[GGA-PBEsol] CoNi2O6Te (R3): DOS spin polarization near E_F = -98.59 %, largest atomic spin magnetic moment = 2.487 Bohr magnetons